Simulation summary

When the band of the wag of NH2 bonded to Si (the lower in wavenumber of 2 such; one mode per cell) at the reacting site after the step N-H* + MoO2Cl2 → N-MoO2Cl* + HCl on Si(100)-(2×1), with one NH2 and one H on each dimer, and every NH2 on the same side of the row (1.2 nm² cell) is calculated with DFT (PBEsol) (remark: the product may have lower forms), the harmonic wavenumber is 450 cm-1.
We ran rev-vdW-DF2 on MoO(acac)2(OH) adsorbed on Mo(111) (acac: acetylacetonate) (remark: close to its periodic image, so may depend on the cell's size) and found that its shortest bond from adsorbate Mo to surface Mo is 2.56 Å, its shortest bond from adsorbate C to surface Mo is 2.31 Å, its shortest bond from adsorbate O to surface Mo is 2.01 Å, its longest C-C bond length within the adsorbate is 1.50 Å, its longest C-O bond length within the adsorbate is 1.45 Å and its longest Mo-O bond length within the adsorbate is 2.29 Å.